Simulation summary

Task: estimate the PBEsol result for Ba4Zn3HgAs4 (space group P1).
Answer: hole mass (harmonic mean over directions) 0.645 m_e, shear modulus (Hill average) 18.96 GPa, Young's modulus (Hill average) 49.60 GPa, Poisson's ratio (Hill average) 0.308 and longitudinal speed of sound in a polycrystal 3.335 km/s

Task: estimate the MACE-MPA-0 (machine-learned potential) result for MoMn2Al (space group #225) (-4.5% biaxial strain in the (001) plane) (remark: without LO-TO splitting).
Answer: highest zone-center phonon frequency 372 cm⁻¹

Q: What does SevenNet-l3i5 (machine-learned potential) give for Co2Ni4In2BC (space group I4/mmm)?
A: The formation energy is -0.1 eV per atom.

Q: What does r²SCAN give for K3RbTl4S4 (space group #156)?
A: The hole mass (harmonic mean over directions) is 1.169 m_e, the highest zone-centre vibration of the computed cell is 224.6 cm⁻¹ and the energy of mixing from RbTlS and KTlS in the P3m1 structure is 0.688 meV/atom.